DFT results

According to r2SCAN meta-GGA, Sr2YBiO6 (P21/c) has a mh* (∥ b) of 5.0 mₑ, a hole effective mass at 5 degrees from the crystallographic c direction of 6.0 mₑ and a hole effective mass mh* at 5° from the (100) normal of 7.1 mₑ.

At the r2SCAN meta-GGA level, WNi2Ir (Pmmn, #59) shows a R at λ = 450 nm of 63 %, a R at λ = 550 nm of 62 %, a R at λ = 633 nm of 61 % and a R at λ = 650 nm of 61 %.

At the r2SCAN+rVV10 level, C11H11N3O4 (P-1, #2) shows an elastic tensor component C11 of 23.8 GPa, an elastic tensor component C12 of 10.7 GPa, an elastic tensor component C13 of 3.6 GPa, an elastic tensor component C22 of 50.0 GPa, an elastic tensor component C23 of 10.4 GPa and an elastic tensor component C33 of 54.4 GPa.

According to HSE06 hybrid DFT, KGdP2O7·2H2O (P21/c, #14) has a calculated smallest direct band-gap energy Eg,dir of 6.83 eV.

According to r2SCAN meta-GGA, BaRh2P4 (I4/mmm) has a mean interband ε″ (800–2500 nm) of 19.

At the r2SCAN meta-GGA level, RhIrIn2 (Fm-3m, #225) shows an interband part of Im ε(ω) at a photon energy of 0.5 eV of 29, an interband part of Im ε(ω) at a photon energy of 0.75 eV of 25, an interband part of Im ε(ω) at a photon energy of 1 eV of 22, an interband part of Im ε(ω) at a photon energy of 1.25 eV of 19, an interband part of Im ε(ω) at a photon energy of 1.5 eV of 17 and an interband part of Im ε(ω) at a photon energy of 2 eV of 16.

At the r2SCAN meta-GGA level, Ti5MoMn6 (Immm, #71) shows an occupation n_3d per Ti atom of 2.9, a titanium 3d band centre (filled states only, Fermi level at zero) of -1.80 eV, an occupation n_4d per Mo atom of 5.3, a molybdenum 4d band centre (filled states only, Fermi level at zero) of -2.93 eV, an occupation n_3d per Mn atom of 5.9 and a manganese 3d band centre (filled states only, Fermi level at zero) of -1.78 eV.

According to r2SCAN meta-GGA, Y4AlSeS2 (P2/m, #10) has an elastic tensor component C46 of 25.2 GPa.

According to HSE06 hybrid DFT, Cd2Si2As3P (C2, #5) has a calculated smallest direct band-gap energy Eg,dir of 1.73 eV and a calculated Eg (with SOC) of 1.70 eV.

At the r2SCAN meta-GGA level, CrNi12Ga3 (P4/mmm, #123) shows a minimum Cr–Ni interatomic distance of 2.48 Å, a dNN(Ni–Ni) of 2.48 Å and a minimum Ni–Ga interatomic distance of 2.49 Å.

According to r2SCAN meta-GGA, Na4Si2S5 (P-1) has a splitting of the top two valence bands of 0.23 eV.

At the r2SCAN meta-GGA level, Y3PdAu2In3 (P-62m, #189) shows a maximum ρλ over the transport axes of 38.0 ×10⁻¹⁶ Ω m².

At the r2SCAN+rVV10 level, Na2PbHgCl6 (R3, #146) shows a formation enthalpy of -1.51 eV atom⁻¹.

According to r2SCAN+rVV10, Tl3AsCl6 (P21/c, #14) has an occupation n_3p per Cl atom of 5.4 and an occupied Cl 3p band centre relative to the VBM of -2.72 eV.

According to r2SCAN+rVV10, the 121Sb Mössbauer spectrum of Rb2TlSb (P21/m) has an antimony isomer shift referenced to InSb of 0.13 mm/s, a nuclear quadrupole coupling constant of antimony of -3.72 mm/s, a principal EFG component Vzz at the Sb site of 8.48 ×10²¹ V/m² and a η of the EFG at Sb of 0.32.

According to r2SCAN+rVV10, I-Cu2WSe4 has an average Cu Bader charge of 0.38 e, an average W Bader charge of 1.34 e and an average Se Bader charge of -0.52 e.